Calculated properties

Crystal  Space group  Case  Theory  Remark  Defect formation energy [eV]
Nb₂WSe₂Te₄  P3m1  neutral vacant Nb site (VNb) (site 1 of 2), 36-atom cell, from the pure elements  PET-OMAD-S (machine-learned potential)  doubtful: it includes the strain energy of another functional's geometry  2.71
BaZn3P3  Pm-3n  neutral P-on-Zn antisite, 28-atom cell, from the pure elements  DFT (r2SCAN)  -  0.60
ordered Sn₀.₁₈₇₅Ge₀.₇₅Si₀.₀₆₂₅  Pm  neutral Ge on the Sn site (GeSn) (next to 4 Ge), 32-atom cell, from the pure elements  MACE-MPA-0 (machine-learned potential)  -  -0.08
SrZn₃Ga  I4mm  neutral vacant Sr site (VSr), 25-atom cell, from the pure elements  hybrid DFT (HSE06)  doubtful: it includes the strain energy of another functional's geometry  3.02
SrAl₂S₄  Cccm  neutral vacant Sr site (VSr), 28-atom cell, from the pure elements  r²SCAN+rVV10  -  8.67
Li7VN4  P42/nmc  neutral Li vacancy (next to 4 Li, 4 N and 2 V), 48-atom cell, from the pure elements  r²SCAN+D3(BJ)-ATM  doubtful: it includes the strain energy of another functional's geometry  2.58
In₂GaPSb₂  I-4m2  neutral vacant Ga site (VGa), 30-atom cell, from the pure elements  WC  doubtful: it includes the strain energy of another functional's geometry  2.14
Y₂In₅Sn  Pbam  neutral O interstitial defect (Oᵢ), 32-atom cell, from the pure elements  hybrid DFT (HSE06)  doubtful: it includes the strain energy of another functional's geometry  -1.99
LaAu₆Si₂  P4/mmm  neutral vacant Si site (VSi), 36-atom cell, from the pure elements  hybrid DFT (HSE06)  doubtful: it includes the strain energy of another functional's geometry  1.30
Na₃NbS₂Se₂  Fmm2  neutral Nb on the Na site (NbNa) (14-fold site), 32-atom cell, from the pure elements  r²SCAN+rVV10  doubtful: it includes the strain energy of another functional's geometry  3.16
ScInAlN₃  P2/m  neutral vacant N site (VN) (next to 1 Al, 3 In and 2 Sc), 48-atom cell, from the pure elements  MACE-MPA-0 (machine-learned potential)  -  1.48
MgPb₃Se₂Te₂  R3m  neutral Te on the Pb site (TePb) (site 2 of 3), 32-atom cell, from the pure elements  MACE-MPA-0 (machine-learned potential)  -  1.71
MgHfPt₁₄  P4/mmm  neutral vacant Pt site (VPt) (site 5 of 5), 32-atom cell, from the pure elements  BLYP  doubtful: it includes the strain energy of another functional's geometry  0.27
CoPtZn₂  P4/mmm  neutral Zn on the Co site (ZnCo), 32-atom cell, from the pure elements  DFT (PBEsol)  -  -0.55
In₄Ga₃Te₆Se  P-1  neutral vacant Te site (VTe) (next to 2 Ga and 4 In), 28-atom cell, from the pure elements  r²SCAN+SOC  doubtful: it includes the strain energy of another functional's geometry  0.94
Pt4Si  P4/nmm  neutral Pt vacancy (12-fold site), 40-atom cell, Si-rich  OFR2  doubtful: it includes the strain energy of another functional's geometry  0.66